Calculated properties

compound & case & functional & remark & average O 1s binding energy shift of 24 sites with respect to the O average in the defect-free film [eV] & O 1s core-level shift (CLS) from the mean O 1s BE of the defect-free film, minimum across 24 sites [eV] & O 1s BE shift vs. the defect-free film's O mean (highest of 24 sites) [eV] & average O 1s BE shift for the 3 sites with 1 Ga and 2 Zn nearest neighbors (vs. the O mean in the defect-free film) [eV] & average O 1s BE shift for the 3 sites with 2 In and 1 Ga nearest neighbors (vs. the O mean in the defect-free film) [eV] & site-averaged O 1s CLS in 2 In + 1 Ga + 1 Zn coordination (3 sites, site BE minus mean O BE in the defect-free film) [eV] \\
\hline
amorphous InGaZnO$_{4}$ quenched at 270 K/ps & O atom (of those within 4 Å) whose 1s level changes most at an O vacancy holding one H (charge +1) & r²SCAN ΔSCF & not checked against measurements; a learned potential made the glass; without the cell's charged background, about 0.2 eV higher per unit of positive charge; some sites include a lasting rearrangement of the glass & 0.13 & -0.71 & 0.75 & -0.28 & 0.34 & 0.27 \\